Computed values

Task: estimate the PBEsol result for a single Ru adatom on Ru(0001) with Si in a quarter of its top layer (remark: the same calculation in r2SCAN+rVV10 missed its lab check on metal adatoms; the added element's arrangement is assumed).
Answer: E_ads (vs. isolated atom, negative = bound) -6.453 eV

Q: What does r2SCAN+rVV10 give for a F monomer on Co(0001) (remark: not checked against measurements)?
A: The E_ads (vs. isolated atom, negative = bound) is -4.531 eV.

Q: What does r2SCAN+rVV10 give for a single Ru adatom on W(110) with Ge in a quarter of its top layer (remark: this method missed its lab check on metal adatoms; the added element's arrangement is assumed)?
A: The E_ads (vs. isolated atom, negative = bound) is -5.798 eV.

Task: estimate the r2SCAN+rVV10 result for an isolated Mo atom on Cu(100) precovered with 1/4 monolayer of N (remark: this method missed its lab check on metal adatoms; the adatom is metastable, as it's lower once it enters or rearranges the surface; the added element's arrangement is assumed).
Answer: E_ads (vs. isolated atom, negative = bound) -4.739 eV

Task: estimate the RPBE result for a single Ge adatom on clean TiN(100) (remark: not checked against measurements; the program warned about an electronic state).
Answer: E_ads (vs. isolated atom, negative = bound) -2.715 eV

Q: What does rev-vdW-DF2 give for an isolated Mo adatom on the clean p(2×2) buckled-dimer Si(100) surface (remark: the same calculation in r2SCAN+rVV10 missed its lab check on metal adatoms; it lies within the top layers, so is no ordinary adatom)?
A: The E_ads (vs. isolated atom, negative = bound) is -5.023 eV.

Task: estimate the PBEsol result for a N monomer on Al(111) (remark: not checked against measurements).
Answer: E_ads (vs. isolated atom, negative = bound) -6.838 eV

Task: estimate the RPBE result for a single Mo adatom on Ta(110) with Ru in a quarter of its top layer (remark: the same calculation in r2SCAN+rVV10 missed its lab check on metal adatoms; the added element's arrangement is assumed).
Answer: E_ads (vs. isolated atom, negative = bound) -4.608 eV

Q: What does r2SCAN+rVV10 give for a single Cu adatom on two layers of pseudomorphic Ag on Mo(110) (remark: this method missed its lab check on metal adatoms; the added element's arrangement is assumed)?
A: The E_ads (vs. isolated atom, negative = bound) is -3.014 eV.

Task: estimate the RPBE result for a single Cl adatom on Ir(111) (remark: not checked against measurements).
Answer: E_ads (vs. isolated atom, negative = bound) -2.505 eV

Q: What does PBEsol give for a single Ru adatom on Ag(110) (remark: the same calculation in r2SCAN+rVV10 missed its lab check on metal adatoms; the adatom is metastable, as it's lower once it enters or rearranges the surface)?
A: The E_ads (vs. isolated atom, negative = bound) is -4.126 eV.

Task: estimate the RPBE result for an individual Rh adatom on the (110) face of rhodium (remark: the same calculation in r2SCAN+rVV10 missed its lab check on metal adatoms; functionals disagree on its spin).
Answer: E_ads (vs. isolated atom, negative = bound) -4.484 eV

Q: What does RPBE give for a single Au adatom on Au(111) under 1.5% of biaxial tension (remark: the same calculation in r2SCAN+rVV10 missed its lab check on metal adatoms)?
A: The E_ads (vs. isolated atom, negative = bound) is -2.086 eV.

Q: What does RPBE give for a single adsorbed copper atom on (0001)-oriented titanium strained 1.5% in biaxial tension (remark: the same calculation in r2SCAN+rVV10 missed its lab check on metal adatoms)?
A: The E_ads (vs. isolated atom, negative = bound) is -3.019 eV.

Task: estimate the HSE06+D3(BJ)//r2SCAN+rVV10 result for a single C adatom on clean AlN(10-10) (remark: not checked against measurements).
Answer: E_ads (vs. isolated atom, negative = bound) -4.430 eV

Task: estimate the RPBE result for Al/β-Mo2N(001) (single adatom, clean surface) (remark: the same calculation in r2SCAN+rVV10 missed its lab check on metal adatoms).
Answer: E_ads (vs. isolated atom, negative = bound) -3.220 eV